Calculated properties

Hf6RuTe2 (P-62m); DFT-r2SCAN; 400–700 nm absorption cross section per volume of a sphere in water in the small-particle limit: 13 μm²/μm³; 700–1350 nm absorption cross section per volume of a sphere in water in the small-particle limit: 4.0 μm²/μm³
MgRuRhGe (F-43m); DFT-r2SCAN; 400–700 nm absorption cross section per volume of a sphere in water in the small-particle limit: 16 μm²/μm³; 700–1350 nm absorption cross section per volume of a sphere in water in the small-particle limit: 10 μm²/μm³
InSnY2 (P21/m); DFT-r2SCAN; 400–700 nm absorption cross section per volume of a sphere in water in the small-particle limit: 15 μm²/μm³; 700–1350 nm absorption cross section per volume of a sphere in water in the small-particle limit: 8.0 μm²/μm³
MgSn4 (P21/c); DFT-r2SCAN; 400–700 nm absorption cross section per volume of a sphere in water in the small-particle limit: 12 μm²/μm³; 700–1350 nm absorption cross section per volume of a sphere in water in the small-particle limit: 3.0 μm²/μm³
LaPdZn3 (P63/mmc); DFT-r2SCAN; 400–700 nm absorption cross section per volume of a sphere in water in the small-particle limit: 23 μm²/μm³; 700–1350 nm absorption cross section per volume of a sphere in water in the small-particle limit: 4.5 μm²/μm³
Au2Ca2Sn (C2/c); DFT-r2SCAN; 400–700 nm absorption cross section per volume of a sphere in water in the small-particle limit: 27 μm²/μm³; 700–1350 nm absorption cross section per volume of a sphere in water in the small-particle limit: 5.2 μm²/μm³
InLa3Te2 (Immm); r²SCAN+rVV10; 400–700 nm absorption cross section per volume of a sphere in water in the small-particle limit: 20 μm²/μm³; 700–1350 nm absorption cross section per volume of a sphere in water in the small-particle limit: 9.4 μm²/μm³
Sr2Au4In2Ga (I4/mmm); DFT-r2SCAN; 400–700 nm absorption cross section per volume of a sphere in water in the small-particle limit: 23 μm²/μm³; 700–1350 nm absorption cross section per volume of a sphere in water in the small-particle limit: 3.5 μm²/μm³
Ni4Pt4V (I4/mmm); DFT-r2SCAN; 400–700 nm absorption cross section per volume of a sphere in water in the small-particle limit: 9.3 μm²/μm³; 700–1350 nm absorption cross section per volume of a sphere in water in the small-particle limit: 2.5 μm²/μm³
La4Ir2Pt (I-42d); DFT-r2SCAN; 400–700 nm absorption cross section per volume of a sphere in water in the small-particle limit: 13 μm²/μm³; 700–1350 nm absorption cross section per volume of a sphere in water in the small-particle limit: 5.2 μm²/μm³
Rh2Ta (I41/amd); DFT-r2SCAN; 400–700 nm absorption cross section per volume of a sphere in water in the small-particle limit: 7.7 μm²/μm³; 700–1350 nm absorption cross section per volume of a sphere in water in the small-particle limit: 2.7 μm²/μm³
AgSc2Sn4 (I4/mmm); DFT-r2SCAN; 400–700 nm absorption cross section per volume of a sphere in water in the small-particle limit: 15 μm²/μm³; 700–1350 nm absorption cross section per volume of a sphere in water in the small-particle limit: 4.4 μm²/μm³
CaGe2Ru2Sr (P4mm); DFT-r2SCAN; 400–700 nm absorption cross section per volume of a sphere in water in the small-particle limit: 17 μm²/μm³; 700–1350 nm absorption cross section per volume of a sphere in water in the small-particle limit: 6.0 μm²/μm³
Au5Zn2 (Ibam); DFT-r2SCAN; 400–700 nm absorption cross section per volume of a sphere in water in the small-particle limit: 21 μm²/μm³; 700–1350 nm absorption cross section per volume of a sphere in water in the small-particle limit: 2.5 μm²/μm³
Au3Cu4Pd4 (Immm); DFT-r2SCAN; 400–700 nm absorption cross section per volume of a sphere in water in the small-particle limit: 22 μm²/μm³; 700–1350 nm absorption cross section per volume of a sphere in water in the small-particle limit: 4.9 μm²/μm³
AuPtSb (C2/m); DFT-r2SCAN; 400–700 nm absorption cross section per volume of a sphere in water in the small-particle limit: 15 μm²/μm³; 700–1350 nm absorption cross section per volume of a sphere in water in the small-particle limit: 3.4 μm²/μm³
IrPt2Rh5 (I4/mmm); DFT-r2SCAN; 400–700 nm absorption cross section per volume of a sphere in water in the small-particle limit: 6.9 μm²/μm³; 700–1350 nm absorption cross section per volume of a sphere in water in the small-particle limit: 1.4 μm²/μm³
Cu2GeSiTe4 (Fmm2); r²SCAN+rVV10; 400–700 nm absorption cross section per volume of a sphere in water in the small-particle limit: 8.3 μm²/μm³; 700–1350 nm absorption cross section per volume of a sphere in water in the small-particle limit: 3.1 μm²/μm³
ordered Ta0.5Nb0.5Ge2 (C2/m); DFT-r2SCAN; 400–700 nm absorption cross section per volume of a sphere in water in the small-particle limit: 9.2 μm²/μm³; 700–1350 nm absorption cross section per volume of a sphere in water in the small-particle limit: 4.4 μm²/μm³
BaMg5 (P6/mmm); DFT-r2SCAN; 400–700 nm absorption cross section per volume of a sphere in water in the small-particle limit: 17 μm²/μm³; 700–1350 nm absorption cross section per volume of a sphere in water in the small-particle limit: 4.1 μm²/μm³
AuCu2Pt8 (C2/m); DFT-r2SCAN; 400–700 nm absorption cross section per volume of a sphere in water in the small-particle limit: 13 μm²/μm³; 700–1350 nm absorption cross section per volume of a sphere in water in the small-particle limit: 2.3 μm²/μm³
TiVNi6 (P-6m2); DFT-r2SCAN; 400–700 nm absorption cross section per volume of a sphere in water in the small-particle limit: 7.9 μm²/μm³; 700–1350 nm absorption cross section per volume of a sphere in water in the small-particle limit: 2.3 μm²/μm³
PdRh2Y2 (P4/mbm); DFT-r2SCAN; 400–700 nm absorption cross section per volume of a sphere in water in the small-particle limit: 12 μm²/μm³; 700–1350 nm absorption cross section per volume of a sphere in water in the small-particle limit: 3.9 μm²/μm³
C2S3TeY6 (C2/m); DFT-r2SCAN; 400–700 nm absorption cross section per volume of a sphere in water in the small-particle limit: 11 μm²/μm³; 700–1350 nm absorption cross section per volume of a sphere in water in the small-particle limit: 13 μm²/μm³
CuSrZn (C2/m); DFT-r2SCAN; 400–700 nm absorption cross section per volume of a sphere in water in the small-particle limit: 30 μm²/μm³; 700–1350 nm absorption cross section per volume of a sphere in water in the small-particle limit: 4.9 μm²/μm³
Ga3NbZn3 (R-3m); DFT-r2SCAN; 400–700 nm absorption cross section per volume of a sphere in water in the small-particle limit: 10 μm²/μm³; 700–1350 nm absorption cross section per volume of a sphere in water in the small-particle limit: 9.3 μm²/μm³
EuTiN2 (Pmmn); DFT-r2SCAN; 400–700 nm absorption cross section per volume of a sphere in water in the small-particle limit: 8.3 μm²/μm³; 700–1350 nm absorption cross section per volume of a sphere in water in the small-particle limit: 8.0 μm²/μm³
CuNbNi (P6/mmm); DFT-r2SCAN; 400–700 nm absorption cross section per volume of a sphere in water in the small-particle limit: 9.3 μm²/μm³; 700–1350 nm absorption cross section per volume of a sphere in water in the small-particle limit: 4.4 μm²/μm³
YPd2Au3 (Imm2); DFT-r2SCAN; 400–700 nm absorption cross section per volume of a sphere in water in the small-particle limit: 17 μm²/μm³; 700–1350 nm absorption cross section per volume of a sphere in water in the small-particle limit: 3.6 μm²/μm³
CoHfMnZr (F-43m); DFT-r2SCAN; 400–700 nm absorption cross section per volume of a sphere in water in the small-particle limit: 11 μm²/μm³; 700–1350 nm absorption cross section per volume of a sphere in water in the small-particle limit: 4.3 μm²/μm³
B2CNPd2Y2 (P4mm); DFT-r2SCAN; 400–700 nm absorption cross section per volume of a sphere in water in the small-particle limit: 16 μm²/μm³; 700–1350 nm absorption cross section per volume of a sphere in water in the small-particle limit: 15 μm²/μm³
CaPd2Y2 (P4/mbm); DFT-r2SCAN; 400–700 nm absorption cross section per volume of a sphere in water in the small-particle limit: 28 μm²/μm³; 700–1350 nm absorption cross section per volume of a sphere in water in the small-particle limit: 6.0 μm²/μm³